Calculated properties

initially bare monoclinic HfO2(-111), after adding 10.7 HCl per nm², one impact of a neutral 25 eV Ar atom, incident along the normal, on a line that passes 1.65 Å from Cl 1.4 Å below the top and 0.67 Å from H 4.0 Å below the top, slab at 0 K, at the moment of the greatest force on the projectile / DFT-r2SCAN (remark: not checked against measurements; one trajectory, not a mean) / potential energy change ΔE_pot from the resting slab and far-off projectile 9.95 eV
hexagonal La2O3 (P-3m1), Ge on La's site next to interstitial H, charge +1, spin 1/2, about Cs symmetry, nucleus: H with 1 O at 0.98 Å and 4 La at 2.88 to 2.91 Å, part of the defect, 2.31 Å from the atom with the most spin / DFT-HSE06 (remark: this charge is never the stable one) / A_iso(¹H) -4.44 MHz / axial component b of the ¹H hyperfine tensor (with A∥ = a + 2b) 11.6 MHz / integrated spin magnetization in the atom's Voronoi volume 0.104 electrons / integrated s spin density inside the atomic PAW sphere -0.001 electrons / integrated p spin density inside the atomic PAW sphere 0.005 electrons
reactant complex of the gas-phase reaction Al(CH3CH(CH3)O)(CH3)2 + SiF(OSiH3)3 → Al(CH3CH(CH3)O)(CH3)F + Si(CH3)(OSiH3)3, singlet; second reactant: a molecular model of a fluoride; surface modeled: silica / ωB97X-D3(BJ) / silicon–carbon distance for the bond that the reaction forms 3.95 Å / Si-C MBO (bond formed on reaction) 0.00
pristine nickel (111) substrate, N atom (in H3N2; bonded to 2 H and N, and to Ni of the surface) of the adsorbed product of the step N2H4 → NHNH2* + H* (N2H4 dissociates at a bond to H), coverage 1.20 per nm² / r²SCAN+rVV10 (remark: the product may have lower forms) / nitrogen–hydrogen bond length 1.02 Å / r(N-N) 1.45 Å / bond length between adsorbate N and surface Ni 1.99 Å / z coordinate relative to the highest non-hydrogen atom of the slab without adsorbate 2.0 Å
Si DB backed by three N atoms near the interface of Si3N4 with the polar faces of Al0.25Ga0.75N, 1.0 Å into the amorphous Si3N4 from interface 2, the N face, (000-1), of Al0.25Ga0.75N against Si3N4, total charge 0, reaction: Si-H + HF → Si-F + H2 / RPBE (remark: one path at one site in one model; not checked against measurements) / reactant-state energy measured from the neutral passivated site and a gas-phase HF molecule at infinite separation 0.10 eV / E_TS − [E(neutral passivated site) + E(HF, gas)] 1.91 eV / energy of the final configuration relative to an isolated uncharged passivated centre and one HF molecule in vacuum 0.43 eV / E(separated products) − E(separated reactants) -1.08 eV
interstitial H in amorphous In-Sn oxide (In:Sn = 9:1), mean over sites, Fermi level at the conduction band minimum, against ½H2 / DFT-HSE06 (remark: a learned potential made the glass; not checked against measurements; some of its traps are shallow in r2SCAN, and may ionise in a larger cell) / E_f (q = -1) 1.39 eV
the gas-phase ligand exchange Rh(Me-amd)(CO)2 + Al(CH3)3 → Rh(CH3)(CO)2 + Al(Me-amd)(CH3)2, Me-amd: N,N'-dimethylacetamidinate / ωB97M-V//ωB97X-D3(BJ) (remark: not checked against measurements; one step's saddle wasn't found in DFT) / enthalpy change at 298 K from the separated reactants to the singlet activated complex of step 1 of 2 -58.3 kJ/mol
first TS of aqueous Si–N scission in the silicon nitride cluster model Si(NH2)F2–NHSiH3 by H3PO4 with H3O⁺, 3 further explicit waters, etchant at 1 mol/L, its parts already together, associative path; at this point: Si-O forms / B3LYP-D4/C-PCM (remark: the vibrations don't confirm a saddle) / d(Si–N) for the bond to the leaving group 1.658 Å / magnitude of the imaginary frequency ν‡ 27 cm⁻¹ / length of the partially formed Si-O bond 3.359 Å / bond angle between the attacking and departing groups 58 degrees
SiH4(ads) → SiH3(ads) + H(ads) on WSi2(112) (tetragonal, Si termination, O precoverage 14.5 nm⁻²), 1.24 nm² cell / harmonic transition-state theory on RPBE//rev-vdW-DF2 (remark: the layer has a lower arrangement that the search missed; the barrier may be too high, as the path starts above the reactants' lowest state; the surface itself rearranges; the layer rearranges into a higher form than its reference, and a lower one may exist; may include a further rebuilding of the surface) / log10 of the probability of reaction per impinging gas molecule at 300 °C, provided the layer does not block it -26.4
interstitial C at the coincidence interface of Si-terminated CoSi2(111) with two sheets of graphene, one solute atom per 1.10 nm², matched at 3:7 surface cells, rotated by 10.9°, graphene strained by 0.1% and 0.1% / RPBE+D4 (remark: the same calculation in r2SCAN missed its lab check; an idealized interface, with no sites tried inside the graphene; it's nearly two separate defects in one place; on the faces it's nearly two separate defects) / solute-induced change in the work of separation per solute atom in the Rice-Wang model, solute on the CoSi2 side after fracture (negative = embrittling) -0.01 eV
In-Ga-Zn oxide (amorphous, 5:1:6 metal atomic ratio), O atom (bonded to 1 In and 2 Zn; 3.53 Å from the defect) at interstitial H (charge -1; as a hydroxyl; nearest metals Zn at 2.5 Å, Zn at 2.6 Å, Ga at 2.6 Å, Zn at 2.7 Å and Zn at 3.0 Å) / DFT-r2SCAN (remark: not checked against measurements; a learned potential made the glass; it may ionize in a larger cell; metals trap two of the electrons, and in HSE06 such forms are almost never as stable as charge +1; includes a lasting rearrangement of the glass; without the cell's charged background, about 0.2 eV higher per unit of positive charge; with the core hole its sign may differ) / initial-state oxygen 1s core-electron binding energy minus its mean value in the film without defects -0.45 eV / initial-state O 1s core-level binding energy shift relative to the same atom in the defect-free structure 0.09 eV
amorphous In-Ga-Zn oxide (In:Ga:Zn = 2:1:2), In atom (bonded to 5 O; 2.96 Å from the defect) at interstitial H (charge +1; as a hydroxyl; nearest metals In at 2.6 Å, In at 2.7 Å, Ga at 2.7 Å, In at 2.8 Å and In at 3.0 Å) / DFT-r2SCAN (remark: such values missed their lab check, which had only other elements; a learned potential made the glass) / ¹¹⁵In C_Q -173 MHz / η (EFG) 0.66